Calculated properties

## WTe2, sheet
DFT-r2SCAN results
electron affinity: 3.48 eV

## (10-10) Ga3PAs2 surface (P63mc, no. 186), 10.2 Å film
DFT-PBEsol results
electron affinity: 3.99 eV

## In2WO6 (P42/mnm), (001) surface, 9.6 Å film
DFT-r2SCAN results
electron affinity: 3.11 eV

## (11-20) ordered MgS0.5Se0.5 surface (R3m, no. 160), 14.2 Å film
HSE06@PBE results
electron affinity: 2.93 eV

## rutile MgF2 (P42/mnm), (001) surface, 9.3 Å film
PBE0@PBE results
electron affinity: 1.27 eV

## Ga4N3Cl3 (Cm, no. 8), nanosheet, 2 layers
PBE+D3(BJ) results
remark: doubtful
electron affinity: 5.18 eV

## (110) AgPS3 surface (C2/m, no. 12), 11.3 Å film
DFT-PBE results
electron affinity: 4.24 eV

## In6Se5S (Cm, no. 8), nanosheet, 2 layers
DFT (LDA) results
remark: doubtful
electron affinity: 4.85 eV

## ordered W0.5Mo0.5S2 (C2/m, no. 12), nanosheet, 1 layer
PBE+D3(BJ) results
electron affinity: 3.98 eV

## (010) Sc2TiSiO7 surface (Cm, no. 8), 4.3 Å film
PW91 results
electron affinity: 1.90 eV

## LaYGeI2 (R3m, no. 160), nanosheet, 1 layer
DFT (LDA) results
remark: doubtful
electron affinity: 4.81 eV

## CaFCl, nanosheet
DFT-PBE results
remark: doubtful
electron affinity: 2.66 eV

## calcium zinc bismuth fluoride CaZnBiF (P4/nmm, no. 129), (100) slab, 8.4 Å film
DFT (LDA) results
electron affinity: 2.78 eV

## (11-20) wurtzite GaP surface, 7.7 Å film
RPBE+D3 results
electron affinity: 3.67 eV
expt.: GaP (F-43m): electron affinity 4 eV (300 K)

## lanthanum aluminum oxide LaAlO3 (I4/mcm, no. 140), (100) slab, 5.4 Å film
DFT (LDA) results
electron affinity: 2.39 eV

## gallium aluminum arsenide GaAl2As3 (I-4m2, no. 119), (100) slab, 4.0 Å film
HSE06@PBE results
electron affinity: 3.46 eV